compound & symmetry & method & result \\
\hline
ScHfZnIn & P4mm, tetragonal & r2SCAN & unscreened plasma frequency 3.01 eV; root mean square (RMS) electron velocity on the Fermi surface 3.85 ×10⁵ m/s; ρλ 24.2 ×10⁻¹⁶ Ω m²; lowest free-carrier plasma energy 2.30 eV; largest principal plasma frequency 3.31 eV; ρλ product along the best axis 20.4 ×10⁻¹⁶ Ω m² \\
KHgIn3 & I4mm & r2SCAN & unscreened plasma frequency 5.32 eV; root mean square (RMS) electron velocity on the Fermi surface 8.62 ×10⁵ m/s; ρλ 15.4 ×10⁻¹⁶ Ω m²; lowest free-carrier plasma energy 4.70 eV; largest principal plasma frequency 5.61 eV; ρλ product along the best axis 14.0 ×10⁻¹⁶ Ω m² \\
Pd$_9$PtSn$_2$ & P4/mmm, tetragonal & r2SCAN & unscreened plasma frequency 3.16 eV; root mean square (RMS) electron velocity on the Fermi surface 3.14 ×10⁵ m/s; ρλ 18.2 ×10⁻¹⁶ Ω m²; lowest free-carrier plasma energy 2.74 eV; largest principal plasma frequency 3.35 eV; ρλ product along the best axis 17.0 ×10⁻¹⁶ Ω m² \\
V$_6$CrSi & Pm-3, cubic & r2SCAN & unscreened plasma frequency 2.19 eV; root mean square (RMS) electron velocity on the Fermi surface 2.17 ×10⁵ m/s; ρλ 24.6 ×10⁻¹⁶ Ω m²; spin polarization P of the electric current 50 % \\
FeCo$_4$Al & C2/m, monoclinic & r2SCAN & unscreened plasma frequency 5.72 eV; root mean square (RMS) electron velocity on the Fermi surface 4.27 ×10⁵ m/s; ρλ 9.73 ×10⁻¹⁶ Ω m²; lowest free-carrier plasma energy 5.40 eV; largest principal plasma frequency 6.05 eV; ρλ product along the best axis 8.34 ×10⁻¹⁶ Ω m² \\
La$_4$Si$_3$ & I-43d, cubic & r2SCAN & unscreened plasma frequency 0.46 eV; root mean square (RMS) electron velocity on the Fermi surface 3.33 ×10⁵ m/s; ρλ 834 ×10⁻¹⁶ Ω m² \\
Zr$_2$WAl$_3$ & R-3m, rhombohedral & r2SCAN & unscreened plasma frequency 3.62 eV; root mean square (RMS) electron velocity on the Fermi surface 3.68 ×10⁵ m/s; ρλ 15.2 ×10⁻¹⁶ Ω m²; lowest free-carrier plasma energy 2.81 eV; largest principal plasma frequency 4.85 eV; ρλ product along the best axis 9.61 ×10⁻¹⁶ Ω m² \\
La$_2$Pt$_3$Ga$_4$Sn & P-4m2, tetragonal & r2SCAN & unscreened plasma frequency 4.29 eV; root mean square (RMS) electron velocity on the Fermi surface 5.32 ×10⁵ m/s; ρλ 15.5 ×10⁻¹⁶ Ω m²; lowest free-carrier plasma energy 2.27 eV; largest principal plasma frequency 5.00 eV; ρλ product along the best axis 11.7 ×10⁻¹⁶ Ω m² \\
PdCuAl$_3$ & Cmc2$_1$, orthorhombic & r2SCAN & unscreened plasma frequency 3.47 eV; root mean square (RMS) electron velocity on the Fermi surface 6.33 ×10⁵ m/s; ρλ 28.9 ×10⁻¹⁶ Ω m²; lowest free-carrier plasma energy 2.91 eV; largest principal plasma frequency 4.19 eV; ρλ product along the best axis 19.4 ×10⁻¹⁶ Ω m² \\
Na$_3$Pa$_2$NpSe$_6$ & C2/m, monoclinic & r2SCAN+rVV10 & unscreened plasma frequency 0.67 eV; root mean square (RMS) electron velocity on the Fermi surface 1.10 ×10⁵ m/s; ρλ 140 ×10⁻¹⁶ Ω m²; lowest free-carrier plasma energy 0.36 eV; largest principal plasma frequency 0.91 eV; ρλ product along the best axis 79.5 ×10⁻¹⁶ Ω m² \\
Ca$_4$Pd$_3$Ga & Pmm2, orthorhombic & r2SCAN & unscreened plasma frequency 3.22 eV; root mean square (RMS) electron velocity on the Fermi surface 5.51 ×10⁵ m/s; ρλ 27.9 ×10⁻¹⁶ Ω m²; lowest free-carrier plasma energy 2.06 eV; largest principal plasma frequency 3.89 eV; ρλ product along the best axis 20.6 ×10⁻¹⁶ Ω m² \\
BaIr2Sn2 & I4/mmm & r2SCAN & unscreened plasma frequency 4.47 eV; root mean square (RMS) electron velocity on the Fermi surface 4.50 ×10⁵ m/s; ρλ 12.1 ×10⁻¹⁶ Ω m²; lowest free-carrier plasma energy 4.39 eV; largest principal plasma frequency 4.61 eV; ρλ product along the best axis 11.7 ×10⁻¹⁶ Ω m² \\
Ba$_4$IrAg & C2/c, monoclinic & r2SCAN & unscreened plasma frequency 1.61 eV; root mean square (RMS) electron velocity on the Fermi surface 3.30 ×10⁵ m/s; ρλ 66.2 ×10⁻¹⁶ Ω m²; lowest free-carrier plasma energy 1.48 eV; largest principal plasma frequency 1.75 eV; ρλ product along the best axis 60.1 ×10⁻¹⁶ Ω m² \\
TiTaMn2 & Fm-3m & r2SCAN & unscreened plasma frequency 5.54 eV; root mean square (RMS) electron velocity on the Fermi surface 5.79 ×10⁵ m/s; ρλ 10.1 ×10⁻¹⁶ Ω m²; spin polarization P of the electric current -23 % \\
Sc$_{11}$Pd$_4$Zn$_9$ & Cmmm, orthorhombic & r2SCAN & unscreened plasma frequency 3.11 eV; root mean square (RMS) electron velocity on the Fermi surface 3.21 ×10⁵ m/s; ρλ 17.8 ×10⁻¹⁶ Ω m²; lowest free-carrier plasma energy 2.33 eV; largest principal plasma frequency 4.10 eV; ρλ product along the best axis 11.4 ×10⁻¹⁶ Ω m² \\
Sr2Cu3GaAl4 & P-4m2 & r2SCAN & unscreened plasma frequency 5.07 eV; root mean square (RMS) electron velocity on the Fermi surface 6.64 ×10⁵ m/s; ρλ 13.2 ×10⁻¹⁶ Ω m²; lowest free-carrier plasma energy 3.58 eV; largest principal plasma frequency 5.66 eV; ρλ product along the best axis 10.5 ×10⁻¹⁶ Ω m² \\
NbRhSi & Pnma & r2SCAN & unscreened plasma frequency 1.75 eV; root mean square (RMS) electron velocity on the Fermi surface 3.02 ×10⁵ m/s; ρλ 50.7 ×10⁻¹⁶ Ω m²; lowest free-carrier plasma energy 1.64 eV; largest principal plasma frequency 1.95 eV; ρλ product along the best axis 41.4 ×10⁻¹⁶ Ω m² \\
SrCuZn$_2$Ga & Imm2, orthorhombic & r2SCAN & unscreened plasma frequency 5.71 eV; root mean square (RMS) electron velocity on the Fermi surface 7.17 ×10⁵ m/s; ρλ 11.7 ×10⁻¹⁶ Ω m²; lowest free-carrier plasma energy 4.94 eV; largest principal plasma frequency 6.08 eV; ρλ product along the best axis 9.96 ×10⁻¹⁶ Ω m² \\
Zr$_8$Sn & I4/mmm, tetragonal & r2SCAN & unscreened plasma frequency 3.04 eV; root mean square (RMS) electron velocity on the Fermi surface 2.88 ×10⁵ m/s; ρλ 16.8 ×10⁻¹⁶ Ω m²; lowest free-carrier plasma energy 2.88 eV; largest principal plasma frequency 3.11 eV; ρλ product along the best axis 16.4 ×10⁻¹⁶ Ω m² \\
La$_6$RhPt$_5$ & C2/m, monoclinic & r2SCAN & unscreened plasma frequency 4.44 eV; root mean square (RMS) electron velocity on the Fermi surface 6.20 ×10⁵ m/s; ρλ 16.6 ×10⁻¹⁶ Ω m²; lowest free-carrier plasma energy 4.16 eV; largest principal plasma frequency 4.66 eV; ρλ product along the best axis 15.5 ×10⁻¹⁶ Ω m² \\
Ba$_2$Mg$_9$Al$_3$ & C2/c, monoclinic & r2SCAN & unscreened plasma frequency 2.30 eV; root mean square (RMS) electron velocity on the Fermi surface 3.93 ×10⁵ m/s; ρλ 39.8 ×10⁻¹⁶ Ω m²; lowest free-carrier plasma energy 2.16 eV; largest principal plasma frequency 2.47 eV; ρλ product along the best axis 35.5 ×10⁻¹⁶ Ω m² \\
Sr$_2$PtZn$_3$ & Fmmm, orthorhombic & r2SCAN & unscreened plasma frequency 4.68 eV; root mean square (RMS) electron velocity on the Fermi surface 6.77 ×10⁵ m/s; ρλ 16.9 ×10⁻¹⁶ Ω m²; lowest free-carrier plasma energy 3.28 eV; largest principal plasma frequency 5.25 eV; ρλ product along the best axis 13.8 ×10⁻¹⁶ Ω m² \\
ZrMnPt$_6$ & P4/mmm, tetragonal & r2SCAN & unscreened plasma frequency 4.49 eV; root mean square (RMS) electron velocity on the Fermi surface 4.23 ×10⁵ m/s; ρλ 11.6 ×10⁻¹⁶ Ω m²; lowest free-carrier plasma energy 3.85 eV; largest principal plasma frequency 4.78 eV; ρλ product along the best axis 10.5 ×10⁻¹⁶ Ω m² \\
Hf$_2$ZrPd$_9$ & P4/mmm, tetragonal & r2SCAN & unscreened plasma frequency 2.31 eV; root mean square (RMS) electron velocity on the Fermi surface 3.99 ×10⁵ m/s; ρλ 48.9 ×10⁻¹⁶ Ω m²; lowest free-carrier plasma energy 1.77 eV; largest principal plasma frequency 2.54 eV; ρλ product along the best axis 44.8 ×10⁻¹⁶ Ω m² \\